the reaction HfCp(NH)* → Hf(Cp)* + NH* on Hf/N-terminated HfN(100) by RPBE//rev-vdW-DF2 (remark: this method puts whole depositions too far uphill) -> reaction energy (each species adsorbed separately) 1.51 eV
N2O* → NO* + N* on Rh(111) at an hfac precoverage of 1.3 nm⁻², 1.57 nm² cell, hfac: hexafluoroacetylacetonate by rev-vdW-DF2 (remark: not checked against measurements) -> reaction energy (each species adsorbed separately) -1.94 eV
the reaction SiH3Cl* → SiH2Cl* + H* on Ru/Si-terminated CsCl-type RuSi(110) precovered with 14.4 Si per nm², 0.97 nm² cell by rev-vdW-DF2 (remark: not checked against measurements; the surface itself rearranges) -> reaction energy (each species adsorbed separately) -0.41 eV
the reaction H2O* → OH* + H* on Mo(110) precovered with 2.3 acac per nm², 1.75 nm² cell, acac: acetylacetonate by RPBE//rev-vdW-DF2 (remark: not checked against measurements; the layer rearranges into a lower form than its reference; the layer has a lower arrangement that the search missed) -> reaction energy (each species adsorbed separately) -0.75 eV
reaction Al(Me-amd)(C2H5)2* → Al(Me-amd)(C2H5)* + C2H5* on Al/Cu-terminated θ-CuAl2(101), Me-amd: N,N'-dimethylacetamidinate by optB88-vdW//rev-vdW-DF2 (remark: this method puts whole depositions too far uphill) -> reaction energy (each species adsorbed separately) -0.16 eV
the reaction CH3NH* → CH3N* + H* on Al-terminated D023-ZrAl3(110) by optB88-vdW//rev-vdW-DF2 (remark: not checked against measurements) -> reaction energy (each species adsorbed separately) 0.15 eV
the reaction AlH2(Me-amd)* → AlH2* + Me-amd* on Al-terminated NiAl(100), Me-amd: N,N'-dimethylacetamidinate by r2SCAN+rVV10//rev-vdW-DF2 (remark: this method puts whole depositions too far uphill) -> reaction energy (each species adsorbed separately) 0.27 eV
the reaction Ru(Cp)* → Ru(cyclo[CCHCHCHCH])* + H* on Al/Ru-terminated RuAl(110) by RPBE//rev-vdW-DF2 (remark: this method puts whole depositions too far uphill; an adsorbate's ring lies on the surface, and has nearly left its metal) -> reaction energy (each species adsorbed separately) 0.44 eV
the reaction SiF* → F* + Si* on Pt(111) by r2SCAN+rVV10//rev-vdW-DF2 (remark: not checked against measurements) -> reaction energy (each species adsorbed separately) 2.59 eV
fluorinated cubic bixbyite In2O3(111) with F density 10.1 nm⁻², etch step *InF3 + HF(g) → *InF3-F + H (on 1 O) (HF splitting its H-F bond), at a site with one In that starts bonded to O at 2.09, O at 2.17, O at 2.29, F at 2.11, F at 2.16 and F at 2.24 Å, 1.78 nm² cell by RPBE//r2SCAN+rVV10 (remark: not checked against measurements; a surface atom is also pulled from its site; the surface has many forms, and lower ones may exist) -> reaction energy (from the separated reactants to the product) 0.04 eV
amorphous phase of ZnSnO3, reaction Zn-O + HCl → Zn-Cl + H-O of one molecule with one Zn-O bond, lowest identified by screening such bonds by rev-vdW-DF2 on r2SCAN+rVV10 geometries (remark: the same calculation in r2SCAN+rVV10 missed its lab check on reaction energies; a learned potential made the glass; the search is unsure in glasses with a metal; includes a lasting rearrangement of the glass) -> reaction energy (from the free gas and the empty glass, negative if favourable) -0.16 eV
bond scission in HCOOH* to give HCO* and OH* on Ir(111) with a pre-existing PF3 adlayer of density 2.9 nm⁻², 1.03 nm² of surface per periodic cell by RPBE//rev-vdW-DF2 (remark: not checked against measurements) -> reaction energy (each species adsorbed separately) 0.49 eV
α-cristobalite SiO2(101) at a single-silanol coverage of 4.9 groups/nm², etch step (*O)SiF2(CH3) + HF(g) + NH3(g) → *OH + NH3(g) + SiF3(CH3)(g) (HF breaking the last Si-O back bond, with NH3 as the proton's relay), computational cell spanning 1.63 nm² in the surface plane by HSE06-D3(BJ)//r2SCAN+rVV10 with a ωB97M-V cluster correction (remark: not checked against measurements) -> reaction energy (from the separated reactants to the separated products) 0.08 eV, reaction energy (from the separated reactants to the adsorbed products, before desorption) -1.04 eV, desorption energy of both gaseous products 1.12 eV
SiH2Cl2(ads) → SiH2Cl(ads) + Cl(ads) on Me-amd-precovered (1.9 nm⁻²) Ni/Si-terminated NiSi(111), 1.54 nm² cell, Me-amd: N,N'-dimethylacetamidinate by RPBE//rev-vdW-DF2 (remark: not checked against measurements; an adsorbed state may be short-lived; the layer rearranges into a higher form than its reference, and a lower one may exist; the search may have missed a lower arrangement of the layer) -> reaction energy (each species adsorbed separately) -1.83 eV
reaction Mo(N(CH3)2)2* → Mo(N(CH3)2)* + N(CH3)2* on Mo/Si-terminated tetragonal MoSi2(110) by optB88-vdW//rev-vdW-DF2 (remark: this method puts whole depositions too far uphill) -> reaction energy (each species adsorbed separately) 0.95 eV
H2O* → OH* + H* on Ru(0001) precovered with 0.6 cymene nm⁻², 1.59 nm² cell, cymene: p-cymene by optB88-vdW//rev-vdW-DF2 (remark: not checked against measurements) -> reaction energy (each species adsorbed separately) -0.46 eV
β-phase Si3N4 (0001) surface functionalized with fluorine at 6.0 atoms/nm² and NH at 6.0 groups/nm², etch step (*N)2SiF2 + HCl(g) → (*N)SiClF2 + *NH (HCl breaking the Si-N back bond; once the site has reacted with 1 HF; the site also has a dative bond to *NH2), computational cell spanning 1.50 nm² in the surface plane by HSE06-D3(BJ)//r2SCAN+rVV10 (remark: not checked against measurements; other bonds change too) -> reaction energy (from the separated reactants to the product) -0.94 eV, reaction energy (from the separated reactants to the product, at the best site found) -1.00 eV
hydroxylated rutile-SnO2(110) carrying 4.7 terminal OH nm⁻² and 4.7 bridging OH nm⁻², reaction O-H* + O-Sn(OH)3* → (O)2Sn(OH)2* + H2O (condensation; following O-H* + SnCl4 → O-SnCl3* + HCl and then O-SnCl3* + H2O → O-SnCl2(OH)* + HCl and then O-SnCl2(OH)* + H2O → O-SnCl(OH)2* + HCl and then O-SnCl(OH)2* + H2O → O-Sn(OH)3* + HCl; the grafted Sn is bonded to one O and one OH of the surface), cell cross-section 1.29 nm² parallel to the surface by RPBE//r2SCAN+rVV10 (remark: not checked against measurements; sensitive to the slab's thickness) -> reaction energy (to the separated products) 0.58 eV, reaction energy (to the separated products, at the best site found) 0.40 eV, reaction energy (to the adsorbed products, before desorption) 0.00 eV, desorption energy of the gaseous product 0.58 eV
clean GaSb(110) slab, etch step (*Br)(*Sb)GaBr2 → the surface without it + GaBr3(g) (GaBr3 leaving; once the site has reacted with 3 Br2), simulation cell with a 1.58 nm² cross-section parallel to the surface by RPBE//r2SCAN+rVV10 (remark: not checked against measurements; other bonds change too) -> reaction energy (to the separated products) -0.53 eV
Si(111) with every top Si atom bearing a single H, etch step (*Si)SiI3 + I(g) → *Si• + SiI4(g) (I• breaking the last Si-Si back bond; once the site has reacted with 2 HI), simulation cell with a 1.15 nm² cross-section parallel to the surface by HSE06-D3(BJ)//r2SCAN+rVV10 with a ωB97M-V cluster correction (remark: not checked against measurements; other bonds change too; the path was followed in a higher electronic state; without the halogen atom's spin-orbit coupling) -> reaction energy (from the separated reactants to the adsorbed products, before desorption) -1.74 eV
reaction Co(tmeda)(C2H4)Cl* → Co(tmeda)Cl* + C2H4* on Co(0001), tmeda: tetramethylethylenediamine by RPBE//rev-vdW-DF2 (remark: this method puts whole depositions too far uphill; a bond is so stretched that an adsorbate may be little more than its pieces; a pose with a barely broken bond is lower) -> reaction energy (each species adsorbed separately) -0.83 eV
hydroxylated wurtzite ZnO(0001), OH_br density = 5.6 nm⁻² (br = bridging), reaction O-SnBr3* + H2O → O-SnBr2(OH)* + HBr (co-reactant's ligand exchange; following O-H* + SnBr4 → O-SnBr3* + HBr; the grafted Sn is bonded to one O and one OH of the surface), cell cross-section 1.08 nm² parallel to the surface by r2SCAN+rVV10 (remark: not checked against measurements; other bonds change too; the polar slab has an unscreened field; the reference surface relaxed to a lower form) -> reaction energy (from the separated reactants to the separated products) 0.63 eV
PSG with a 1:8 P:Si atomic ratio (modeled as Si32P4O74), reaction Si-O + H2S → Si-SH + H-O of one molecule with one Si-O bond, 3 typical bonds, averaged by r2SCAN+rVV10 (remark: this method missed its lab check on reaction energies; the glass is a bond-switching model) -> reaction energy (from the free gas and the empty glass, negative if favourable) 1.28 eV
hydroxylated monoclinic HfO2(001), with 7.6 bridging OH per nm², reaction O-H* + O-SiH(NMe2)2* → (O)2SiH(NMe2)* + HNMe2 (later ligand exchange; following O-H* + SiH(NMe2)3 → O-SiH(NMe2)2* + HNMe2; the grafted Si is bonded to one O of the surface), 1.06 nm² cell by r2SCAN+rVV10 (remark: not checked against measurements) -> reaction energy (to the separated products) 1.04 eV, reaction energy (to the separated products, at the best site found) 0.24 eV